* rutile germanium oxide (P42/mnm, tetragonal), Zn dopant on a Ge site (Zn(Ge)), charge -1, spin 1/2, about D2h symmetry, nucleus: Ge with 6 O at 1.87 to 1.91 Å, 5.32 Å from the atom with the most spin, mean of 4 alike: r²SCAN on HSE06 geometries (remark: the isotropic part lacks core polarization) isotropic ⁷³Ge hyperfine coupling a 0.94 MHz, axial ⁷³Ge hyperfine coupling b (A∥ = a + 2b) -0.03 MHz
* germanium-I, complex of a S substitutional and an Al substitutional (S(Ge)–Al(Ge)), at the measured lattice, charge 0, spin 1/2, about C3v symmetry, nucleus: Ge with 4 Ge at 2.45 Å, 7.92 Å from the atom with the most spin, mean of 6 alike: r²SCAN on HSE06 geometries (remark: the cell is far too small for this state; sensitive to the k-mesh; the isotropic part lacks core polarization) isotropic ⁷³Ge hyperfine coupling a -12.0 MHz, axial ⁷³Ge hyperfine coupling b (A∥ = a + 2b) -0.27 MHz
* zinc blende SiGe (F-43m, cubic), complex of the F interstitial and a B dopant on a Si site (F(i)–B(Si)), an ordered alloy, charge -1, spin 1/2, about C3v symmetry, nucleus: Ge with 4 Si at 2.39 to 2.40 Å, 3.32 Å from the atom with the most spin, mean of 3 alike: PBEsol on HSE06 geometries (remark: this charge is never the stable one; probably depends on the cell's size; the isotropic part lacks core polarization) isotropic ⁷³Ge hyperfine coupling a -14.7 MHz, axial ⁷³Ge hyperfine coupling b (A∥ = a + 2b) 0.11 MHz